When ordered Hf₀.₂₅Zr₀.₇₅Re₂ (P3m1) is calculated with GGA-PBEsol, the average volume per atom is 17.0 Å3/atom.

We ran HSE on Ag₂AuNTe₄ (P4̄2₁m) and found that its average volume per atom is 26.8 Å3/atom.